DFT results

Task: estimate the r2SCAN+rVV10 shifted to the HSE06 gap result for Cr1 Ge1 S3 (space group R3̄).
Answer: calculated onset above band gap 0.02 eV, onset of direct absorption at 10 per μm 2.71 eV, direct absorption at 589 nm 0.00 per μm and efficiency of an ideal solar cell 0.5 μm thick by direct absorption 12.1 %

Task: estimate the r2SCAN+U shifted to the HSE06 gap result for CoSb2O6 (space group P321).
Answer: calculated onset above band gap 1.02 eV, onset of direct absorption at 10 per μm 3.63 eV, direct absorption at 589 nm 1.1 per μm and efficiency of an ideal solar cell 0.5 μm thick by direct absorption 14.0 %

Q: What does r2SCAN+U shifted to the HSE06 gap give for Ba1 Fe4 In1 O7 (space group P2₁)?
A: The calculated onset above band gap is 0.60 eV, the onset of direct absorption at 10 per μm is 2.43 eV, the direct absorption at 589 nm is 0.59 per μm and the efficiency of an ideal solar cell 0.5 μm thick by direct absorption is 15.3 %.

Task: estimate the r2SCAN+rVV10 shifted to the HSE06 gap result for Rb2 S6 Sc2 Zr1 (space group C2/m).
Answer: calculated onset above band gap 0.73 eV, onset of direct absorption at 10 per μm 3.27 eV, direct absorption at 589 nm 0.00 per μm and efficiency of an ideal solar cell 0.5 μm thick by direct absorption 2.1 %

Task: estimate the r2SCAN shifted to the HSE06 gap result for Ir1 Li3 O4 (space group C2/m).
Answer: calculated onset above band gap 0.04 eV, onset of direct absorption at 10 per μm 2.43 eV, direct absorption at 589 nm 0.00 per μm and efficiency of an ideal solar cell 0.5 μm thick by direct absorption 16.5 %

Q: What does r2SCAN shifted to the HSE06 gap give for Cu1 Lu1 Pb1 Se3 (space group Cmcm)?
A: The calculated onset above band gap is 0.35 eV, the onset of direct absorption at 10 per μm is 2.71 eV, the direct absorption at 589 nm is 0.00 per μm and the efficiency of an ideal solar cell 0.5 μm thick by direct absorption is 14.7 %.

Q: What does r2SCAN+U shifted to the HSE06 gap give for Cr1 O12 P3 Ti1 (space group P1)?
A: The calculated onset above band gap is 0.04 eV, the onset of direct absorption at 10 per μm is 1.33 eV, the direct absorption at 589 nm is 31 per μm and the efficiency of an ideal solar cell 0.5 μm thick by direct absorption is 30.7 %.

Q: What does r2SCAN+rVV10 shifted to the HSE06 gap give for H1 I2 Tl2 (space group C2/m)?
A: The calculated onset above band gap is 0.14 eV, the onset of direct absorption at 10 per μm is 3.14 eV, the direct absorption at 589 nm is 0.00 per μm and the efficiency of an ideal solar cell 0.5 μm thick by direct absorption is 8.7 %.

Task: estimate the r2SCAN+rVV10 shifted to the HSE06 gap result for Ba1 Bi1 Br1 Ca1 (space group R3̄m).
Answer: calculated onset above band gap 0.12 eV, onset of direct absorption at 10 per μm 2.72 eV, direct absorption at 589 nm 0.00 per μm and efficiency of an ideal solar cell 0.5 μm thick by direct absorption 10.5 %

Q: What does r2SCAN shifted to the HSE06 gap + spin-orbit coupling give for Ba4 Sr1 Te5 (space group I4/mmm)?
A: The calculated onset above band gap is 0.39 eV, the onset of direct absorption at 10 per μm is 2.98 eV, the direct absorption at 589 nm is 0.013 per μm and the efficiency of an ideal solar cell 0.5 μm thick by direct absorption is 12.1 %.

Q: What does r2SCAN shifted to the HSE06 gap give for Cl1 Eu1 Mo1 O4 (space group P1̄)?
A: The calculated onset above band gap is 0.01 eV, the onset of direct absorption at 10 per μm is 2.13 eV, the direct absorption at 589 nm is 0.00 per μm and the efficiency of an ideal solar cell 0.5 μm thick by direct absorption is 20.3 %.

Q: What does r2SCAN+U shifted to the HSE06 gap give for Mn5 O24 P6 V1 (space group P1)?
A: The calculated onset above band gap is 0.22 eV, the onset of direct absorption at 10 per μm is 2.45 eV, the direct absorption at 589 nm is 0.00 per μm and the efficiency of an ideal solar cell 0.5 μm thick by direct absorption is 15.1 %.

Q: What does r2SCAN+U shifted to the HSE06 gap give for Li2 O4 Sc1 Ti1 (space group Imm2)?
A: The calculated onset above band gap is 1.35 eV, the onset of direct absorption at 10 per μm is 3.47 eV, the direct absorption at 589 nm is 0.11 per μm and the efficiency of an ideal solar cell 0.5 μm thick by direct absorption is 6.1 %.

Task: estimate the r2SCAN shifted to the HSE06 gap result for Cd1 K2 Sn1 (space group Cmcm).
Answer: calculated onset above band gap 0.34 eV, onset of direct absorption at 10 per μm 1.52 eV, direct absorption at 589 nm 51 per μm and efficiency of an ideal solar cell 0.5 μm thick by direct absorption 3.7 %

Q: What does r2SCAN+rVV10 shifted to the HSE06 gap give for Ac1 K3 Np2 S6 (space group C2/m)?
A: The calculated onset above band gap is 0.27 eV, the onset of direct absorption at 10 per μm is 2.35 eV, the direct absorption at 589 nm is 6.1 per μm and the efficiency of an ideal solar cell 0.5 μm thick by direct absorption is 19.3 %.

Q: What does r2SCAN+rVV10 shifted to the HSE06 gap give for Ga2 S1 Se1 Te1 (space group Cc)?
A: The calculated onset above band gap is 0.16 eV, the onset of direct absorption at 10 per μm is 2.79 eV, the direct absorption at 589 nm is 0.97 per μm and the efficiency of an ideal solar cell 0.5 μm thick by direct absorption is 19.7 %.